## Sc6N2H7 [P-31m]
DFT-r2SCAN results
resistivity at 300 K of a square wire 8 nm wide in r2SCAN: 54.0 μΩ cm

## InAlTeO6 [P312]
DFT-r2SCAN results
formation energy: -1.97 eV per atom

## AcAsS [P2_1/m]
r2SCAN+D4 results
formation energy: -1.92 eV per atom

## AgCs2I5 [Pmm2]
r2SCAN+rVV10 results
formation energy: -0.95 eV per atom

## LiLuS2 [I41/amd]
DFT-r2SCAN results
density: 5.26 g/cm³
cohesive energy: 5.04 eV/atom

## FeTa2H2 [I4/mmm]
DFT-r2SCAN results
spin polarisation of the current, negative for the minority spin: 0.0 %
lowest plasma frequency of any direction: 3.19 eV
highest plasma frequency of any direction: 3.74 eV
resistivity times mean free path: 15.2 10⁻¹⁶ Ω m²
resistivity times mean free path, along the best axis: 14.1 10⁻¹⁶ Ω m²
resistivity times mean free path, along the worst axis: 18.2 10⁻¹⁶ Ω m²

## ReOs [Pnma]
DFT-r2SCAN results
volume: 14.3 Å³ per atom

## Cs2VOF5 [Cm]
DFT-r2SCAN results
theoretical Kane energy of the transition across the least direct gap: 0.00 eV

## VAgK2O5 [P2_1/m]
r2SCAN+rVV10 results
theoretical band gap: 1.43 eV

## CuPtPS2 [Cmc21]
DFT-r2SCAN results
static dielectric constant: 19.5

## GaTeBr3Cl4 [P3]
r2SCAN+D4 results
net magnetic moment: 0.00 μB per atom

## Ga3InSe3S [P3m1]
vdW-DF-cx results
net magnetic moment: 0.00 μB per atom

## Sb2SiO5 [C2/c]
DFT-PBEsol results
static dielectric constant: 29.1

## LuLi2SbS4 [C2]
DFT-HSE06 results
net magnetic moment: 0.00 μB per atom

## KPt7C15N15 [C2]
DFT-r2SCAN results
formation energy: 0.15 eV per atom

## HfAl4 [I4/m]
DFT-r2SCAN results
density: 5.58 g/cm³
energy above competing phases: 145 meV/atom
cohesive energy: 4.35 eV/atom
states at Fermi level: 0.51 per eV per atom

## CsBOF2 [Cmc21]
DFT-r2SCAN results
net magnetic moment: 0.00 μB per atom

## monoclinic ScOF [P21/c], gap: HSE06, wavelength: 589, thickness: 500
r2SCAN with independent particles and HSE06's gap, at long wavelengths results
long-wave refractive index by independent particles: 1.81
long-wave birefringence by independent particles: 0.105

## β-OsP4 [P-1]
DFT-r2SCAN results
net magnetic moment: 0.00 μB per atom

## Rb3BP2 [P42/mnm]
r2SCAN+rVV10 results
formation energy: -0.42 eV per atom

## ordered Cs0.5Rb0.5Cl [Fm-3m]
the Bethe-Salpeter equation (on r2SCAN's bands) results
binding energy of the lowest singlet exciton by the Bethe-Salpeter equation: 0.818 eV
height of the first bright exciton above the lowest singlet: 0.000 meV
separation of the lowest singlet from the first that isn't dark: 0.000 meV
total oscillator strength of the first bright exciton: 15.51 per nm³
best-polarised oscillator strength of the first bright exciton: 15.5 per nm³

## SnFe7N2 [I-42m]
DFT-r2SCAN results
volume: 11.6 Å³ per atom

## NbIn2S2 [R3m]
DFT-r2SCAN results
formation energy: -0.84 eV per atom

## Ba2NF [I4_1/amd]
DFT-r2SCAN results
formation energy: -1.92 eV per atom